[DFT-r2SCAN] Hf3Ni4Bi2Sb2 (I-42m): shortest Ni–Sb distance = 2.57 angstrom, shortest Hf–Ni distance = 2.58 angstrom, shortest Ni–Bi distance = 2.70 angstrom
[DFT-r2SCAN] TbPt2In (P63/mmc, No. 194): mean Bader charge on terbium atoms = 1.71 e, mean Bader charge on platinum atoms = -1.17 e, mean Bader charge on indium atoms = 0.64 e
[r2SCAN+rVV10 shifted to the HSE06 gap] ordered KBr0.2Cl0.8 (R-3m, No. 166): zero-frequency electronic refractive index = 1.56, optical permittivity ε_opt = 2.44, n(589 nm) = 1.58, Δn (long-wavelength limit) = 0.001, birefringence (λ = 589 nm) = 0.001, Abbe number Vd = 47
[DFT-r2SCAN] CrCo6Ga5 (Cmmm): resistivity × MFP, worst axis = 34.6 ×10⁻¹⁶ Ω m²
[DFT-r2SCAN] Sc3Au2Sn (Cmmm, No. 65): Fermi-level density of states g(EF) in the presence of SOC = 0.62 per eV per atom
[DFT-r2SCAN] Ag4Au4Bi (I4/mmm, No. 139): principal component of the electric field gradient at the silver site = 1.79 ×10²¹ V/m², Ag-site field-gradient asymmetry parameter = 0.71, principal component of the electric field gradient at the bismuth site = -25.9 ×10²¹ V/m², Bi-site field-gradient asymmetry parameter = 0.00, absolute value of the nuclear quadrupole coupling constant of bismuth = 264 MHz, highest zero-field quadrupole resonance frequency of the Bi nuclei = 44.1 MHz
[DFT-HSE06] Cs6Po2O (P-3m1, No. 164): calculated minimum direct band gap = 2.37 eV, calculated SOC-corrected band gap = 1.71 eV, calculated smallest direct gap including spin–orbit coupling (SOC) = 1.77 eV
[DFT-r2SCAN] Sr6MgAl2 (Immm, No. 71): ΔHf = -0.09 eV atom⁻¹
[r2SCAN shifted to the HSE06 gap] PmTb4N5 (I4/m, No. 87): RI at 589 nm (polarization ⊥ c) = 2.84, index of refraction along c at a wavelength of 589 nm = 2.83
[DFT-r2SCAN] hexagonal Mg2Ni: wavelength of the reflectance dip = 630 nm, dip reflectance = 54 %
[DFT-r2SCAN] MgNiAl (Pnma): interband imaginary permittivity ε″ at 3 eV = 15, interband imaginary permittivity ε″ at 5 eV = 4.6
[DFT-r2SCAN] V2Ni3Rh3 (Pmmm, No. 47): optical reflectivity R at 450 nm = 70 %, optical reflectivity R at 550 nm = 70 %, optical reflectivity R at 633 nm = 70 %, optical reflectivity R at 650 nm = 70 %
[DFT-HSE06] CdMnIn4Se8 (P-4): calculated minimum direct band gap = 1.96 eV
[DFT-HSE06] K3PaSn2S6 (C2/m, No. 12): calculated energy gap = 2.06 eV
[DFT-r2SCAN] CrFe6Al5 (Cmmm, No. 65): elastic tensor component C44 = 121 GPa, elastic tensor component C55 = 109 GPa, elastic tensor component C66 = 23.7 GPa
[r2SCAN+rVV10] Fr2Hg3Te2 (C2/m, No. 12): principal component of the electric field gradient at the francium site = 13.7 ×10²¹ V/m², Fr-site field-gradient asymmetry parameter = 0.40, principal component of the electric field gradient at the tellurium site = 30.9 ×10²¹ V/m², Te-site field-gradient asymmetry parameter = 0.80
[DFT-r2SCAN] CaNiRhP2 (I-4m2, No. 119): ΔHf = -0.95 eV atom⁻¹
[r2SCAN+rVV10] AgBIF4 (C2/m): electron effective mass m* = 0.36 m0
[DFT-r2SCAN] Rb2TeF6 (I4/m, No. 87): ΔHf = -2.56 eV atom⁻¹
[DFT-r2SCAN] Sc2Rh2Zn15 (R-3m, No. 166): calculated energy gap = 0.00 eV
[r2SCAN shifted to the HSE06 gap] Cs2LiRhH6 (P-3m1, No. 164): zero-frequency electronic refractive index = 1.80, optical permittivity ε_opt = 3.23, n(589 nm) = 1.84, Δn (long-wavelength limit) = 0.022, birefringence (λ = 589 nm) = 0.027, Abbe number Vd = 26
[r2SCAN+U+rVV10] C14H18N2Ni2O14 (P-1, No. 2): mean N Bader volume = 12.5 Å³, mean H Bader volume = 3.2 Å³, mean Ni Bader volume = 9.2 Å³, mean C Bader volume = 8.4 Å³, mean O Bader volume = 16.3 Å³
[r2SCAN+U+rVV10] Fe3(SO4)2(OH)5·2H2O (P1): mean Fe Bader volume = 7.6 Å³, mean H Bader volume = 1.7 Å³, mean S Bader volume = 3.5 Å³, mean O Bader volume = 14.5 Å³
[r2SCAN+rVV10] KCaCdBr5 (C2/c): 3p-projected electron count per K site in the occupied bands = 6.0, occupied K 3p band centre relative to the VBM = -11.92 eV, 4d-projected electron count per Cd site in the occupied bands = 10, occupied Cd 4d band centre relative to the VBM = -7.01 eV, 4p-projected electron count per Br site in the occupied bands = 5.7, occupied Br 4p band centre relative to the VBM = -1.13 eV
[r2SCAN+rVV10 shifted to the HSE06 gap] Rb2AgI3 (Pnma): direct optical absorption onset E_onset at 1 μm⁻¹ = 3.79 eV, calculated excess of the optical onset over the energy gap = 0.05 eV, direct optical absorption onset E_onset at 10 μm⁻¹ = 4.42 eV, α at 589 nm (direct transitions only) = 0.00 per μm, theoretical maximum power conversion efficiency of a 0.5 μm thick solar cell from direct absorption = 0.3 %
[r2SCAN+rVV10 shifted to the HSE06 gap] Cs2Ho2HfTe6 (C2/m, No. 12) (remark: 4f levels left out): calculated excess of the optical onset over the energy gap = 0.72 eV, direct optical absorption onset E_onset at 10 μm⁻¹ = 2.32 eV, α at 589 nm (direct transitions only) = 0.57 per μm, theoretical maximum power conversion efficiency of a 0.5 μm thick solar cell from direct absorption = 12.3 %
[DFT-r2SCAN] Ca2Pd3O8 (C2/m): elastic tensor component C46 = -2.8 GPa
[r2SCAN+U] FrNiPdF5 (Imma): 3d-projected electron count per Ni site in the occupied bands = 8.1, occupied Ni 3d band centre relative to the VBM = -3.17 eV, 4d-projected electron count per Pd site in the occupied bands = 8.4, occupied Pd 4d band centre relative to the VBM = -1.98 eV, 2p-projected electron count per F site in the occupied bands = 5.7, occupied F 2p band centre relative to the VBM = -4.64 eV
[r2SCAN + SOC] ureyite (NaCrSi2O6): Cr orbital magnetic moment (spin quantization axis along [−0.03 0 1]) = -0.027 Bohr magnetons, Cr orbital moment for magnetization along the b axis = -0.027 Bohr magnetons
[r2SCAN+U] CuNiFeF6 (P42nm): ratio of bulk to shear moduli (K/G) = 4.10, longitudinal sound velocity vL = 5.82 km s⁻¹, speed of sound (transverse waves) = 2.50 km s⁻¹, average sound velocity = 2.82 km s⁻¹, characteristic Debye temperature Θ = 373 K, minimum lattice contribution to the thermal conductivity = 1.2 W/(m·K)
[r2SCAN+rVV10 shifted to the HSE06 gap] C7H5Cl2NO (Cc, No. 9): direct optical absorption onset E_onset at 1 μm⁻¹ = 4.79 eV, calculated excess of the optical onset over the energy gap = 0.16 eV, direct optical absorption onset E_onset at 10 μm⁻¹ = 4.79 eV, α at 589 nm (direct transitions only) = 0.00 per μm, theoretical maximum power conversion efficiency of a 0.5 μm thick solar cell from direct absorption = 0.0 %
[DFT-r2SCAN] Na2HP3O9 (P-1, No. 2): calculated energy gap = 6.14 eV